Calculated properties

Calculations on the tantalum oxide Ta₂O₅ in Pmmn, No. 59 with HSE06 yield a cell length a of 3.834 Å, a b-axis lattice constant of 12.98 Å and a unit-cell edge length c of 3.871 Å.
With HSE06+D3, we obtain for an atomically thin sheet of Sr₂TeBr₂ in R3̄m, No. 166 (1 layer thick) an electron affinity χ of 2.65 eV.
Calculations on a neutral Ga vacancy (site 7 of 8) in Ga8P2As3Sb3 in P3m1 (48-atom cell, from the pure elements) with PET-MAD-S 1.6 (machine-learned potential) yield an E_f of 4.07 eV.
Calculations on a Zr_Ca center in calcium copper oxide CaCu₂O₃ in Pmmn, No. 59 (sublattice concentration 1/8) with r2SCAN yield an electronic density of states near the Fermi level (within about 0.4 eV) of 0.301 states/eV per atom.
Calculations on a (001)-oriented surface of lanthanum arsenide LaAs₂ in P2₁/c, No. 14 (15.2 Å thick) with LDA yield an E_vac − E_VBM of 3.58 eV.
With HSE06, we obtain for S substituting for N (site 4 of 4) in Zr8N7 in C2/m (1 in 14) an electronic density of states near the Fermi level (within about 0.4 eV) of 0.305 states/eV per atom.
Calculations on the Y-Pd-In compound Y₅Pd₄In in P4/mmm, No. 123 with HSE06 yield an electronic density of states near the Fermi level (within about 0.2 eV) of 0.462 states/eV per atom.
Calculations on a neutral Hᵢ center in Ta-Ru-Rh compound TaRuRh₂ in P4/mmm, No. 123 (32-atom cell, μi = μi(pure element)) with SevenNet-0 (machine-learned potential) yield an E_f of 0.63 eV.
Calculations on the (110) surface of CoCr2Se4 in C2/m (10.2 Å film) with MACE-MPA-0 (machine-learned potential) yield a surface energy σ of 0.50 J m⁻².
Calculations on the scandium bismuth telluride Sc₂BiTe in C2/m, No. 12 with PBEsol yield a bulk modulus B of 67 GPa.
With PBEsol, we obtain for the Ba-Pt compound Ba₂Pt₃ in Cmce, No. 64 an atomic volume of 24.3 Å3/atom.
With r2SCAN, we obtain for a neutral v_H center (site 4 of 4) in a sheet of CuC₃NH₄I (40 atoms per supercell) an electron affinity χ of 4.18 eV.
Calculations on a Te_Br center in PdSe₆Br₂ in P1̄, No. 2 (sublattice concentration 1/6) with r²SCAN+D3(BJ) yield a total spin moment ms of the cell of 1 μ_B and a largest local spin magnetic moment μ_spin of 0.275 μ_B.
With PBEsol, we obtain for Bi substituting for W (site 1 of 2) in NbW2MoS8 in P1 (1 in 6) an electronic density of states near the Fermi level (within about 0.4 eV) of 0.264 states/eV per atom.
Calculations on a (100)-oriented surface of potassium rhodium phosphide KRh₂P₂ in I4/mmm, No. 139 (7.8 Å thick) with HSE06 yield an electron work function of 4.36 eV.
Calculations on tetragonal PbTiO3 in P4mm with PBEsol yield a static dielectric constant of 78.0. In the lab, it shows a static permittivity of 200 (tetragonal perovskite, 298 K).